ordered Sr0.5Ca0.5PdO3 (Amm2, orthorhombic) (uniaxial strain ∥ [010]: -0.8%) was studied in hybrid DFT (HSE06), where its theoretical band gap equals 2.2 eV. LaAlWO6 (lanthanum aluminum tungsten oxide) (P312, trigonal) was studied in DD-RSH-CAM, where its theoretical band gap equals 5.7 eV.